{"compound": "bcc-Mo Σ17(530)[001] STGB (solute: Ni)", "system": "substituting for Mo, 3.46 solute atoms per nm²", "method": "r2SCAN", "d_min(Ni-Mo) [Å]": 2.37, "net Bader charge of the Ni solute atom [e]": -0.68, "Δδ_n (normal expansion, relative to clean GB) [Å]": -0.21}